| compound | symmetry | theory | result |
|---|---|---|---|
| Tc3Ni | Pm-3m | r²SCAN | ρ_calc 11.05 g/cm^3; energy relative to competing phases 114 meV/atom; cohesion energy 5.86 eV/atom; total DOS at the Fermi energy 0.84 per eV per atom |
| Na15Ba12WAs16 | P1 | r2SCAN+rVV10 | ρ_calc 4.48 g/cm^3; energy relative to competing phases 53 meV/atom; cohesion energy 3.22 eV/atom |
| ZnSiAsP | I212121 | HSE06 | calculated E_g^dir 1.84 eV |
| BaPt4Ge2 | P42/mnm | r2SCAN+rVV10 | ρ_calc 13.84 g/cm^3; cohesion energy 5.60 eV/atom; total DOS at the Fermi energy 0.468 per eV per atom |